First-principles data

According to DFT (PBE), Na3Ag2Cl5 (C2/m) (-0.75% uniaxial strain along [001]) has a cell parameter a of 13.13 Å, a lattice parameter b of 4.037 Å, a cell parameter along the c axis of 9.718 Å, a density of 3.408 g/cm^3, an average nearest-neighbor distance ⟨d_NN⟩ of 2.813 Å and a shortest Ag–neighbor distance in the first coordination shell of 2.813 Å.
At the DFT (PBE) level, HfWMo2N4 (P2/m) (under 2 GPa) shows an average DOS within approximately ±0.2 eV of the Fermi level of 0.449 states/eV per atom.
At the SevenNet-l3i5 (machine-learned potential) level, KNa2AsO4 (I-42m) (on the lattice of KAg2AsO4) shows a Voigt–Reuss–Hill shear modulus of 19.66 GPa, an aggregate Young's modulus Y (VRH) of 49.42 GPa, an elastic constant C11 of 76.84 GPa, an elastic constant C12 of 9.06 GPa, an elastic constant C13 of 22.52 GPa and an elastic constant C33 of 46.44 GPa.
According to PBE+D3(BJ), bulk Janus 3R-MoSSe (+3% [11-20] uniaxial strain, lateral dimensions fixed) has a lowest zone-center optical phonon frequency (negative if imaginary) of 202.1 1/cm.
According to r2SCAN meta-GGA, Ge8Se3Te5 (Cm) (-1.5% (001) biaxial strain) has a volume per atom of 25.9 A^3/atom.
According to DFT (PBEsol), Hg4SSe2Te (P3m1) has a cell parameter a of 4.353 Å, a cell parameter along the c axis of 14.29 Å, a density of 7.932 g/cm^3 and an average nearest-neighbor distance ⟨d_NN⟩ of 2.635 Å.
According to MS2, InScN2 (P3m1) has a harmonic average of the effective mass of holes over crystal directions of 0.629 m0.
According to HSE06 hybrid DFT, GaAlAsSb (P3m1) has a calculated direct gap E_g,dir of 0.939 eV.
At the PBE+U level, RbLiMnF6 (Imma) shows a calculated band gap on the k-point mesh, which may exceed the true gap (0 if below 0.1 eV) of 0.00 eV.
At the AM05+SOC level, PdNiSi (P3m1) (under uniaxial strain of +1% in the [1-100] direction) shows an average DOS within approximately ±0.2 eV of the Fermi level of 0.504 states/eV per atom.
According to PBE+U, CrVO4-type TiSiO4 has a volume per atom of 11.3 A^3/atom.
According to DFT (PBEsol), K2MnF4 (I4/mmm) (+0.5% biaxial strain in the (001) plane) has a largest atomic spin magnetic moment of 4.068 μB, a strain energy of 0.200 meV per atom and a ⟨σ_∥⟩ (tension positive) of 0.387 GPa. In the lab, unstrained K2MnF4 (tetragonal, I4/mmm) shows an ordered moment of 4.5 μB (for Mn, neutron diffraction).